DFT results

| Crystal | Space group | Theory | Remark | Result |
|---|---|---|---|---|
| Rb2LaSbTe3S | Pm | r2SCAN | doubtful | harmonic mean of the directional hole effective masses 0.743 m₀ |
| Nb3SnO6 | P6322 | PBEsol | - | volume 13.9 Å^3/atom |